When AlN (wurtzite), Ca content 16.7% and Ti content 16.7% of cation sites ((0001) film at -1% biaxial strain, one quasi-random Al32Ca8Ti8N48 cell) is calculated with GGA-PBEsol (remark: the same calculation in r2SCAN+rVV10 missed its lab check), the optical permittivity perpendicular to c is 5.65 and the optical permittivity along c is 5.89.
When a free-standing (101) slab of polar orthorhombic (Pca21) ZrO2 with 8 cation layers (polar axis c, with 1 × (O replaced by 2 F) on each face per 37 Å² cell, faces named by its polarization as cut) is calculated with r2SCAN+rVV10 (remark: not checked against measurements; the film left that phase as it relaxed, and what it became depends on the search), the mean bond length in cation layer 7 (counted from the polarization's positive face) is 2.135 Å and the mean bond length in cation layer 8 (counted from the polarization's positive face) is 2.087 Å.
We ran RPBE//rev-vdW-DF2 on CH3NCH2 adsorbed on Al-terminated θ-CuAl2(001) (remark: the same calculation in rev-vdW-DF2 missed its lab check) and found that its adsorption energy (negative if bound) is -1.57 eV and its formation energy (against CH4(g), NH3(g) and H2(g)) is 1.75 eV.
We ran r2SCAN+rVV10 on Ag adatom on a free-standing 1H-MoS2 monolayer with two neighbouring V_S2 column vacancies, top and bottom S missing in each (where it lands) and found that its Bader charge of Ag is 0.15 e, its Hirshfeld moment of Ag is 0.02 μB, its net spin moment is 1 μB and its shortest Ag-Mo distance is 2.79 Å.
We ran HSE06 ΔSCF on r2SCAN+rVV10 geometries on a C atom (bonded to 2 H and C, and to N of the surface) of intact adsorbed C2H4 on bare AlN(10-10) (coverage 1.08 per nm²) (remark: not checked against measurements) and found that its core-level C 1s binding-energy shift (relative to C bonded to 2 H and C in gaseous C2H4) is -0.79 eV.
We ran ωB97M-V//ωB97X-D3(BJ) on the gas-phase reaction (SiF3)2O⁺ → SiF3OSiF2⁺ (rearranged) + F (parent molecule: hexafluorodisiloxane) (remark: not checked against measurements) and found that its dissociation energy at 0 K is 2.09 eV.
We ran r2SCAN+rVV10 on Hf on the Zr sublattice at the 180° domain boundary on (100) in polar orthorhombic ZrO2 (Pca2_1, No. 29) (with the tetragonal pattern kept and the polar layers in register, charge 0, defect at (0, 0, 0) of the non-polar parent's cell, one defect per 51 Å² of wall, wall moving with oxygen staying in its cation tetrahedron) (remark: not checked against measurements; the fixed cell favours places midway through a step; depends on the cell's width) and found that its barrier for the wall to step through the defect (easier direction) is 0.220 eV, its barrier for the wall to step through the defect (harder direction) is 0.221 eV, its highest overall climb for the wall to pass the defect (easier direction) is 0.225 eV and its highest overall climb for the wall to pass the defect (harder direction) is 0.225 eV.
We ran transition-state theory on optB88-vdW//r2SCAN+rVV10 on the reaction PH3 → PH2* + H* (with the H going to the surface's N or O, opening one of the surface's Si-N bonds) on amorphous Si2N2O surface terminated with 1.7 NH2, 3.4 OH and 3.4 NH groups per nm² (1.18 nm² cell, gas at 10 Pa) (remark: r2SCAN+rVV10 missed its lab check on sticking probabilities; its edge-sharing tetrahedra may be unusually reactive; one patch of a glass that a learned potential made; the slab has a lower form) and found that its Arrhenius activation energy of the reaction from the adsorbed state (250 °C) is 1.90 eV, its log10 of the rate constant of the reaction from the adsorbed state in s⁻¹ (250 °C) is -7.1, its log10 of the reverse rate constant in s⁻¹ (250 °C) is -0.1 and its log10 of the forward rate per site in s⁻¹, ignoring the reverse reaction (250 °C) is -14.3.
When the aqueous cleavage of the Si-O bond of Si(CH3)3-OSi(OH)3 (a cluster model of a silylated oxide or low-k film) by HF (3 further explicit waters, etchant at 1 mol/L, associative path) is calculated with ωB97M-V/C-PCM//B3LYP-D4 (remark: this method missed its lab check), the Gibbs energy of the reactant complex relative to the separated reactants (25 °C) is 21.7 kJ/mol, the Gibbs energy of the intermediate relative to the separated reactants (adduct, 25 °C) is 130.1 kJ/mol and the Gibbs energy of the product complex relative to the separated reactants (25 °C) is 19.6 kJ/mol.
We ran DFT-LDA on Hf0.5Zr0.5O2 in the tetragonal P42/nmc phase with 12.5% silicon substitution on the cation sublattice (stress-free, one quasi-random Hf14Zr14Si4O64 cell) (remark: not checked against measurements; the tetragonal cell is distorted, and is tetragonal only on average; the cell is held, and may deform if free) and found that its mean optical permittivity is 5.10.
We ran r²SCAN on an O atom (bonded to 1 Ga and 2 Zn; 3.92 Å from the defect) at an O vacancy (charge +2; the missing O was bonded to 1 In, 1 Ga and 2 Zn; nearest metals Zn at 1.9 Å, Ga at 2.1 Å, Zn at 2.5 Å, In at 3.0 Å and Ga at 3.1 Å) in InGaZnO4 in the amorphous phase (remark: not checked against measurements; a learned potential made the glass; without the cell's charged background, about 0.2 eV higher per unit of positive charge; with the core hole its sign may differ) and found that its initial-state O 1s binding-energy shift (relative to its element's mean in the defect-free film) is 0.29 eV and its initial-state O 1s binding-energy shift (relative to the same atom without the defect) is -0.14 eV.
We ran harmonic transition-state theory on r2SCAN+rVV10//rev-vdW-DF2 on the reaction CH2CHCC* → CHCHCC* + H* on Mo/N-terminated β-Mo2N(001) (remark: the same calculation in rev-vdW-DF2 missed its lab check on barriers; the program warned about an electronic state) and found that its log10 of the forward rate constant in s⁻¹ (200 °C) is 8.1, its log10 of the forward rate constant in s⁻¹ (300 °C) is 8.9 and its log10 of the forward rate constant in s⁻¹ (400 °C) is 9.6.